CH3CHCHCH2* on Ru(10-11) / optB88-vdW//rev-vdW-DF2 (remark: the same calculation in rev-vdW-DF2 missed its lab check) / formation energy relative to CH4(g) and H2(g): 1.92 eV
Si(110):H with one Si–H bond per top-layer atom, reaction Si-H* + SiHCl3 → Si-Cl* + SiH2Cl2, cell footprint 1.25 nm² / rev-vdW-DF2//r²SCAN+rVV10 (remark: r2SCAN+rVV10 missed its lab check on barriers) / activation barrier from the adsorbed state: 1.78 eV / apparent barrier (transition state vs. separated reactants): 1.49 eV
rock-salt SnP (Fm-3m), averaged over orientations, single crystal with fully diffuse surfaces / RPBE + a Boltzmann size-effect model (remark: not checked against measurements; its bulk resistivity comes from a calculation that missed its lab check) / ρ_film (5 nm, 295 K): 20.6 uOhm cm / ρ_film (10 nm, 295 K): 15.5 uOhm cm / ρ_film (20 nm, 295 K): 13.0 uOhm cm / ρ_film (50 nm, 295 K): 11.6 uOhm cm
Al(N(CH3)2)3* → Al(N(CH3)2)2* + N(CH3)2* on the Al/Sc-terminated Al3Sc(111) surface / rev-vdW-DF2 (remark: this method puts whole depositions too far uphill) / reaction energy at infinite separation of the adsorbed species: 0.03 eV